DFT results

r2SCAN meta-GGA gives BaCu₂ (#191) an absolute value of the nuclear quadrupole coupling constant of copper of 25.9 MHz and a highest Cu NQR frequency of 13.0 MHz.
r2SCAN+U predicts that Bi2MgCrO6 (P-1) has an absolute value of the nuclear quadrupole coupling constant of magnesium of 3.03 MHz, a highest Mg NQR frequency of 0.865 MHz, a Vzz(Cr) of 6.57 ×10²¹ V/m², a Cr quadrupolar asymmetry parameter ηQ of 0.74, an absolute value of the nuclear quadrupole coupling constant of chromium of 23.8 MHz and a highest Cr NQR frequency of 12.9 MHz.
r2SCAN meta-GGA predicts that Ba₂BiTaO₆ (#12) has an absolute value of the nuclear quadrupole coupling constant of bismuth of 7.43 MHz, a highest Bi NQR frequency of 1.14 MHz, a Vzz(Ta) of 1.47 ×10²¹ V/m², a Ta quadrupolar asymmetry parameter ηQ of 0.80, an absolute value of the nuclear quadrupole coupling constant of tantalum of 113 MHz and a highest Ta NQR frequency of 22.6 MHz.
r2SCAN meta-GGA predicts that Li₄Sc₃InS₈ (#166) has an absolute value of the nuclear quadrupole coupling constant of indium of 4.47 MHz and a highest In NQR frequency of 0.744 MHz.
r2SCAN meta-GGA gives Hf₁₀NbAlSb₄ (#97) an absolute value of the nuclear quadrupole coupling constant of aluminum of 4.53 MHz, a highest Al NQR frequency of 1.36 MHz, a Vzz(Sb) of 14.1 ×10²¹ V/m², a Sb quadrupolar asymmetry parameter ηQ of 0.75, an absolute value of the nuclear quadrupole coupling constant of antimony of 185 MHz and a highest Sb NQR frequency of 50.9 MHz.
r2SCAN meta-GGA predicts that Ca2Ru2Si2B (C2/m) has an absolute value of the nuclear quadrupole coupling constant of boron of 1.81 MHz and a highest B NQR frequency of 0.922 MHz.
r2SCAN+rVV10 predicts that Mg₂ZrN₂ (#164) has an absolute value of the nuclear quadrupole coupling constant of zirconium of 1.29 MHz, a highest Zr NQR frequency of 0.387 MHz, a Vzz(N) of 0.40 ×10²¹ V/m², a N quadrupolar asymmetry parameter ηQ of 0.00, an absolute value of the nuclear quadrupole coupling constant of nitrogen of 0.196 MHz and a highest N NQR frequency of 0.147 MHz.
r2SCAN+U predicts that CaMn(CO₃)₂ (#148) has an absolute value of the nuclear quadrupole coupling constant of manganese of 7.29 MHz, a highest Mn NQR frequency of 2.19 MHz, a Vzz(C) of 3.00 ×10²¹ V/m², a C quadrupolar asymmetry parameter ηQ of 0.00, a Vzz(O) of 12.3 ×10²¹ V/m² and an O quadrupolar asymmetry parameter ηQ of 0.94.
r2SCAN meta-GGA gives Li4GaSbO6 (C2) an absolute value of the nuclear quadrupole coupling constant of antimony of 29.9 MHz and a highest Sb NQR frequency of 7.97 MHz.
r2SCAN meta-GGA predicts that Pt3Sb2S2 (I213) has an absolute value of the nuclear quadrupole coupling constant of sulfur of 5.53 MHz and a highest S NQR frequency of 2.76 MHz.
r2SCAN+U gives Na₂TiVO₅ (#36) an absolute value of the nuclear quadrupole coupling constant of vanadium of 5.33 MHz and a highest V NQR frequency of 1.13 MHz.
r2SCAN meta-GGA gives PmAsO₄ (#141) an absolute value of the nuclear quadrupole coupling constant of oxygen of 7.87 MHz and a highest O NQR frequency of 2.36 MHz.